Computed values

Formula & Space group & Case & Theory & Remark & Result & observed \\
\hline
Pnma SrY2O4(001) on Fd-3m C(110) & - & - & r2SCAN+rVV10 with HSE06 band edges & - & valence offset (film less substrate) -0.885 eV; conduction offset (film less substrate) -0.889 eV & - \\
film of Pt(100) on MgO(100) & - & - & r2SCAN+rVV10 with HSE06 band edges & this method failed a lab check: a barrier's change between two metals on one substrate & electron barrier 4.30 eV; hole barrier 2.39 eV & - \\
YF$_3$(101)/Ge(111) & - & - & r2SCAN+rVV10 with HSE06 band edges & - & valence offset (film less substrate) -6.66 eV; conduction offset (film less substrate) 2.98 eV & - \\
MgNb$_2$O$_6$(100) on top of Ta$_3$N$_5$(110) & - & - & r2SCAN+rVV10 & - & work of separation 1.47 J/m²; shortest distance across 2.11 Å; interface dipole -1.51 eV & - \\
CuAl$_2$SiBS$_7$ & #144 & - & HSE06 & - & theoretical least direct gap 2.73 eV & - \\
ZnO(11-20)/Ba$_5$Ta$_4$O$_{15}$(0001) & - & - & r2SCAN+rVV10 with HSE06 band edges & - & valence offset (film less substrate) 0.940 eV; conduction offset (film less substrate) -0.886 eV & - \\
MgZnIn$_2$N$_2$S$_2$ & #29 & start: r²SCAN & G0W0@r2SCAN & - & least direct gap by G0W0 from r2SCAN 1.89 eV; excess of the least direct gap over the band gap by G0W0 from r2SCAN 0.16 eV & - \\
P63/mmc MnSb(10-10) on Fm-3m CaS(100) & - & - & r2SCAN+rVV10 & this method failed a lab check: work of separation & work of separation 0.275 J/m² & - \\
Ti$_3$InB$_4$ & #187 & - & r2SCAN & - & shear modulus 158 GPa; Young's modulus 369 GPa & - \\
RbBr(110)/Ca$_2$V$_2$O$_7$(101), coincidence cell 2 & - & - & r2SCAN+rVV10 with HSE06 band edges & - & valence offset (film less substrate) 1.12 eV; conduction offset (film less substrate) 1.97 eV & - \\
HfTa4N3 & R-3m & - & r2SCAN & - & density 15.16 g/cm³; energy above competing phases 114 meV/atom; cohesive energy 7.71 eV/atom; states at Fermi level 0.48 per eV per atom & - \\
P63mc Ru7B3(10-10) on Pnma PbCl2(001) & - & - & r2SCAN+rVV10 & this method failed a lab check: work of separation & work of separation 1.18 J/m² & - \\
film of MgAg(110) on ZnF$_2$(110) & - & - & r2SCAN+rVV10 with HSE06 band edges & this method failed a lab check: a barrier's change between two metals on one substrate & electron barrier 0.835 eV; hole barrier 5.32 eV & - \\
P-3m1 MgBr2(0001) on F-43m BeS(111)A, fit 4 & - & - & r2SCAN+rVV10 & - & work of separation 0.214 J/m²; shortest distance across 3.34 Å; interface dipole -0.130 eV & - \\
HfTaC2 & P63/mmc & - & r2SCAN & - & density 13.58 g/cm³; cohesive energy 8.24 eV/atom; states at Fermi level 0.527 per eV per atom & Ta0.5Hf0.5C (alloy, rock salt, Fm-3m): density = 13.6 g/cm³ (X-ray diffraction) \\
YGa$_3$ & #194 & - & r2SCAN & - & bulk modulus 78 GPa & - \\
Pb(110) on top of rhombohedral GeTe(11-20) & - & - & r2SCAN+rVV10 & - & shortest distance across 2.93 Å; interface dipole -0.663 eV & - \\
Zr(0001)/CaO(001) interface & - & - & r2SCAN+rVV10 & - & spacing 2.55 Å & - \\
ZrPtGe(001) on top of CaO(100), coincidence cell 2 & - & - & r2SCAN+rVV10 & this method failed a lab check: work of separation & work of separation 1.33 J/m² & - \\
SrF$_2$(111)/SnS$_2$(0001), coincidence cell 2 & - & - & r2SCAN+rVV10 with HSE06 band edges & - & valence offset (film less substrate) -2.08 eV; conduction offset (film less substrate) 4.71 eV & - \\
Fd-3m LaPt2(100) on F-43m CuI(110) & - & - & r2SCAN+rVV10 & - & shortest distance across 2.49 Å; interface dipole -0.804 eV & - \\
BiIn$_4$Sb$_3$O$_{16}$ & #2 & - & r2SCAN & - & magnetic moment 0.00 μB/atom & - \\
PtTeS/PdS$_2$ vdW heterojunction & - & - & r2SCAN+rVV10 with HSE06 band edges & this method failed a lab check: barrier for holes & hole barrier from the lower sheet into the upper 0.0760 eV & - \\
Re(0001)/SnO$_2$(110) interface & - & - & r2SCAN+rVV10 & - & spacing 1.80 Å & - \\
BiScHf$_2$O$_8$ & #3 & partner: Ag(001) & r2SCAN+rVV10 & - & work of adhesion to Ag(001) by r2SCAN+rVV10 1.65 J/m²; wetting ratio with Ag(001) by r2SCAN+rVV10 0.65 & - \\
Ta$_2$C(01-11) on top of BaSnO$_3$(100) & - & - & r2SCAN+rVV10 & this method failed a lab check: work of separation & work of separation 2.78 J/m² & - \\
LaSc$_{26}$Bi$_{13}$ & #99 & - & r2SCAN+rVV10 & - & volume 24.9 Å³/atom & - \\
SrTiO$_3$/SrGeO$_3$ heterojunction on La$_{0.5}$Y$_{0.5}$GaO$_3$(001) & - & - & a dielectric-dependent hybrid + SOC & this method failed a lab check: barrier for electrons & electron barrier from the first layer into the second -1.31 eV & - \\
NbW$_9$(001) surface & #10 & - & r2SCAN & - & surface energy 3.44 J/m2 & - \\
film of FeAl$_3$Si$_2$(001) on SrHBr(001) & - & - & r2SCAN+rVV10 with HSE06 band edges & this method failed a lab check: a barrier's change between two metals on one substrate & electron barrier 1.56 eV; hole barrier 3.22 eV & - \\
film of cubic TaN(100) on Sr$_3$Ti$_2$O$_7$(001) & - & - & r2SCAN+rVV10 with HSE06 band edges & this method failed a lab check: a barrier's change between two metals on one substrate & electron barrier 0.0355 eV; hole barrier 3.42 eV & - \\
NbV$_2$W$_7$(012) surface & #10 & - & r2SCAN & - & surface energy 3.50 J/m2 & - \\